{"compound": "Sc8CAs3S3", "space_group": "R-3m", "system": "P substituting for As, 1 in 6", "method": "HSE06", "remark": "doubtful: it includes the strain energy of another functional's geometry", "substitution energy [eV]": -0.41}
{"compound": "V2Ir3Zn", "space_group": "P4/mmm", "system": "(110) surface, 7.9 Å film", "method": "HSEsol", "WF [eV]": 5.10}
{"compound": "BaAuZn2Ge", "space_group": "I4mm", "method": "r2SCAN", "electronic DOS in a window of about ±0.4 eV centered on the Fermi energy [states/eV per atom]": 0.360}
{"compound": "CaNiSb₂", "space_group": "P4/nmm", "system": "(100) surface, 6.5 Å film", "method": "r²SCAN+rVV10", "calculated E_g [eV]": 0.00}
{"compound": "MgTi₂Ir₂", "system": "thin (101)-oriented layer, about 11 Å thick (on the ordered crystal's own axes)", "method": "HSE03", "calculated E_g [eV]": 0.00}
{"compound": "AgF2H", "space_group": "R-3m", "system": "(11-20) surface, 3.7 Å film", "method": "SevenNet-0+D3(BJ) (machine-learned potential)", "surface energy γ [J/m^2]": 0.26}
{"compound": "Nb₃Cu₂", "space_group": "I4/mmm", "method": "PET-MAD-S 1.6 (machine-learned potential)", "bulk modulus B [GPa]": 148}
{"compound": "Zn₂CdTe₃", "space_group": "Cmc2₁", "system": "(100) surface, 13.1 Å film", "method": "PBEsol", "surface energy γ [J/m^2]": 0.27}
{"compound": "Sc₄Au₂AgGa", "space_group": "R3̄m", "method": "vdW-DF2", "electronic DOS in a window of about ±0.2 eV centered on the Fermi energy [states/eV per atom]": 0.962}
{"compound": "ZrSc₇Pt₄Zn₂", "space_group": "C2/m", "system": "close pair", "method": "r2SCAN", "shortest Zr···Zr pair distance d_min [Å]": 3.258}
{"compound": "AgSnSiAs3", "space_group": "P1", "method": "PBEsol", "G_H [GPa]": 25.68, "VRH-averaged elastic modulus E [GPa]": 67.94, "maximum phonon frequency at Γ (simulation cell) [cm⁻¹]": 398.5, "ΔE_mix vs. Cc AgSn₂As₃ and Cc AgSi₂As₃ [meV/atom]": -0.043, "ν_VRH": 0.323, "polycrystalline longitudinal sound velocity [km/s]": 4.257}
{"compound": "niobium(III) oxide", "space_group": "R3̄", "system": "(0001) surface, 9.6 Å film", "method": "HSE06", "mean nearest-neighbor separation [Å]": 1.965, "extent of the slab's atomic coordinates along the surface normal [Å]": 9.270, "minimum nearest-neighbour distance [Å]": 1.859}
{"compound": "Pd₈Al₇Ga", "space_group": "Fd3̄m", "system": "far pair", "method": "HSEsol", "remark": "doubtful: it includes the strain energy of another functional's geometry", "E_int of the pair (< 0 for attraction) [eV]": 0.017}
{"compound": "In6GaP6Sb", "space_group": "Cm", "method": "HSE06", "remark": "doubtful: the run may have ended in a false, metastable or unconverged electronic or spin state", "calculated HOMO-LUMO energy gap ΔE_HL [eV]": 0.155}
{"compound": "SrMgZn", "space_group": "P4/nmm", "system": "(100) surface, 9.0 Å film", "method": "HSE06", "WF [eV]": 2.84}
{"compound": "Ba₃Sr₃Ca", "space_group": "P6₃/m", "system": "Na at the Ca position, 25% Na", "method": "rev-vdW-DF2", "electronic DOS in a window of about ±0.4 eV centered on the Fermi energy [states/eV per atom]": 1.539}
{"compound": "PbSn2SSe2", "space_group": "I4/mmm", "system": "(110) surface, 11.8 Å film", "method": "r2SCAN", "ionization potential (IP) [eV]": 4.12}
{"compound": "low-cristobalite beryllium fluoride", "system": "(001) surface, 6.6 Å film", "method": "HSE06", "calculated E_g^dir [eV]": 9.115}
{"compound": "Hf₃B₂Bi", "space_group": "P6₃/mmc", "system": "neutral B-site vacancy, 36-atom cell", "method": "HSE06", "electronic DOS in a window of about ±0.4 eV centered on the Fermi energy [states/eV per atom]": 0.265}
{"compound": "Sr2Pt3AuAs4", "space_group": "P-4m2", "system": "neutral Sr-on-Pt antisite (4-fold site), 40-atom cell, from the pure elements", "method": "PET-OMAD-S (machine-learned potential)", "energy of formation [eV]": -0.11}
{"compound": "copper pyrovanadate", "space_group": "Fdd2", "system": "(010) surface, 15.2 Å film", "method": "HISS", "remark": "not the ground state", "electron affinity [eV]": 4.94}
{"compound": "WRhPtNi", "space_group": "I4̄m2", "system": "(100) surface, 3.8 Å film", "method": "r2SCAN", "surface energy γ [J/m^2]": 2.71}
{"compound": "Sn₂Ge₃C", "space_group": "Cm", "method": "r²SCAN-L", "electronic DOS in a window of about ±0.4 eV centered on the Fermi energy [states/eV per atom]": 0.147}
{"compound": "Co₂NiCuAl₄", "space_group": "P4/mmm", "system": "neutral Al-site vacancy, 32-atom cell", "method": "N12", "electronic DOS in a window of about ±0.4 eV centered on the Fermi energy [states/eV per atom]": 0.554, "spin polarization P close to the Fermi level [%]": -1.45, "net μ_spin per cell [μ_B]": 1.849, "largest atomic spin magnetic moment [μ_B]": 0.233}